Simulation summary

A neutral O interstitial in MgCd2Zn3Se6 (space group Cm) (36-atom cell, from the pure elements) was studied in r2SCAN+rVV10 (remark: doubtful: it includes the strain energy of another functional's geometry), where its defect formation energy equals -0.4 eV.

Neutral antisite zirconium on the niobium sublattice (site 2 of 2) in ZrNb2N3 (space group R32, rhombohedral) (relative to the pure elements, supercell of 48 atoms) was studied in HSE (remark: doubtful: it includes the strain energy of another functional's geometry), where its defect formation energy equals -1.1 eV.

A neutral manganese vacancy in a sheet of Mg2MnI6 (relative to the pure elements, supercell of 36 atoms) was studied in SevenNet-0 (machine-learned potential), where its defect formation energy equals 1.4 eV.

A neutral Nb vacancy (site 1 of 5) in TaNb14Sb (space group P4/mmm) (32-atom cell, from the pure elements) was studied in r²SCAN, where its defect formation energy equals 2.8 eV.

Within r²SCAN, a neutral C interstitial in TaRhP (space group P31m) (27-atom cell, from the pure elements) is found to have a defect formation energy of 2.0 eV.

A neutral oxygen vacancy (next to 2 Ta) in Ba2ScTaO6 (space group P4/mmm, tetragonal) (relative to the pure elements, supercell of 40 atoms) was studied in r2SCAN+rVV10, where its defect formation energy equals 7.0 eV.

Within HSE, a neutral As vacancy (site 4 of 8) in In7AlAs8 (space group R3m) (48-atom cell, from the pure elements) (remark: doubtful: it includes the strain energy of another functional's geometry) is found to have a defect formation energy of 3.0 eV.

A neutral chlorine vacancy in Cs2AgFeCl6 double perovskite (relative to the pure elements, supercell of 40 atoms) was studied in r2SCAN+rVV10 (remark: not the ground state; doubtful: the run may have ended in a false, metastable or unconverged electronic or spin state), where its defect formation energy equals 2.1 eV.

A neutral Ag interstitial in FrAg3S2 (space group P-3m1) (36-atom cell, from the pure elements) was studied in BEEF-vdW (remark: doubtful: it includes the strain energy of another functional's geometry), where its defect formation energy equals 1.4 eV.

A neutral Se vacancy (site 1 of 2) in Hg4SSe2Te (space group P1) (32-atom cell, from the pure elements) was studied in r2SCAN+D3(BJ)-ATM, where its defect formation energy equals 1.3 eV.

Within SevenNet-l3i5+D3(BJ) (machine-learned potential), a neutral sodium vacancy in CsNaSe (space group P4/nmm, tetragonal) (relative to the pure elements, supercell of 24 atoms) is found to have a defect formation energy of 2.2 eV.

Within r2SCAN+D3(BJ), a neutral Te-on-Nb antisite in ZrNbTe4 (space group P-3m1) (24-atom cell, from the pure elements) is found to have a defect formation energy of 2.9 eV.

A neutral Ti vacancy in HfZr2TiN4 (space group C2/m) (32-atom cell, from the pure elements) was studied in optPBE-vdW (remark: doubtful: it includes the strain energy of another functional's geometry), where its defect formation energy equals 2.4 eV.

Within LAK, a neutral W vacancy (next to 8 W) in TaW5Mo2 (space group I4/mmm) (32-atom cell, from the pure elements) (remark: doubtful: it includes the strain energy of another functional's geometry) is found to have a defect formation energy of 4.3 eV.

Within LDA, a neutral aluminum vacancy (site 5 of 6) in ScGaAl6N8 (space group Pm, monoclinic) (relative to the pure elements, supercell of 32 atoms) (remark: doubtful: it includes the strain energy of another functional's geometry) is found to have a defect formation energy of 9.9 eV.

A neutral Cu vacancy (site 2 of 2) in Ni3Cu4 (space group I4/mmm) (35-atom cell, Ni-rich) was studied in r²SCAN, where its defect formation energy equals 1.4 eV.

A neutral silver vacancy (next to 4 Br and 2 Cl) in CsAgBr2Cl (space group I4/mmm, tetragonal) (relative to the pure elements, supercell of 30 atoms) was studied in PET-OMat-S (machine-learned potential), where its defect formation energy equals 1.7 eV.

Within HSE, neutral antisite platinum on the tantalum sublattice in TaPt (space group P4/nmm, tetragonal) (32-atom host supercell, Pt-rich regime) (remark: doubtful: it includes the strain energy of another functional's geometry) is found to have a defect formation energy of 0.2 eV.

Within r2SCAN+D3(BJ), a neutral lattice vacancy in hexagonal close-packed Ba (relative to the pure elements, supercell of 36 atoms) (remark: doubtful: it includes the strain energy of another functional's geometry) is found to have a defect formation energy of 1.2 eV.

Within MACE-MPA-0 (machine-learned potential), neutral antisite lanthanum on the calcium sublattice in CaLa3Te4 (space group P63/mmc, hexagonal) (relative to the pure elements, supercell of 64 atoms) is found to have a defect formation energy of -0.1 eV.

A neutral Ir-on-Ru antisite in NbMnRuIr (space group F-43m) (32-atom cell, from the pure elements) was studied in HSE (remark: doubtful: it includes the strain energy of another functional's geometry), where its defect formation energy equals 0.0 eV.

A neutral V vacancy in NbV2C2 (space group R-3m) (35-atom cell, from the pure elements) was studied in r2SCAN+SOC (remark: doubtful: it includes the strain energy of another functional's geometry), where its defect formation energy equals 4.1 eV.

The neutral hydrogen interstitial in YLuTa2O8 (space group C2, monoclinic) (relative to the pure elements, supercell of 24 atoms) was studied in GGA-PBEsol, where its defect formation energy equals 1.9 eV.

Within N12, a neutral gold vacancy in AuAl (space group P4/nmm, tetragonal) (32-atom host supercell, Al-rich regime) (remark: doubtful: it includes the strain energy of another functional's geometry) is found to have a defect formation energy of 0.9 eV.

A neutral Te vacancy (site 2 of 2) in Cd2Hg2SeTe3 (space group Pmm2) (32-atom cell, from the pure elements) was studied in HSE, where its defect formation energy equals 2.2 eV.

Within r2SCAN+D3(BJ), a neutral As-on-I antisite in TeAsI (space group P21/m) (24-atom cell, from the pure elements) is found to have a defect formation energy of 2.2 eV.

Within r2SCAN+SOC, neutral antisite aluminum on the gold sublattice (8-fold site) in Ca2Au3Zn4Al (space group P-4m2, tetragonal) (relative to the pure elements, supercell of 30 atoms) (remark: doubtful: it includes the strain energy of another functional's geometry) is found to have a defect formation energy of 0.5 eV.

A neutral Al vacancy (site 2 of 4) in Ti2TaRuAl4 (space group Pmm2) (32-atom cell, from the pure elements) was studied in GGA-PBEsol, where its defect formation energy equals 2.8 eV.

Within r2SCAN+D3(BJ), neutral antisite palladium on the zirconium sublattice (13-fold site) in Zr4PdAg (space group P4/mmm, tetragonal) (relative to the pure elements, supercell of 24 atoms) is found to have a defect formation energy of 0.6 eV.

A neutral C vacancy (site 2 of 2) in Hf6ZrC3N4 (space group C2/m) (42-atom cell, from the pure elements) was studied in LDA (remark: doubtful: it includes the strain energy of another functional's geometry), where its defect formation energy equals 1.6 eV.

A neutral zirconium vacancy in ordered Hf0.5Zr0.5Fe2 (space group F-43m, cubic) (relative to the pure elements, supercell of 24 atoms) was studied in r2SCAN-L (remark: doubtful: it includes the strain energy of another functional's geometry), where its defect formation energy equals 3.2 eV.

A neutral Se vacancy in Y4TeSe2 (space group R-3m) (28-atom cell, from the pure elements) was studied in rev-vdW-DF2 (remark: doubtful: it includes the strain energy of another functional's geometry), where its defect formation energy equals 4.3 eV.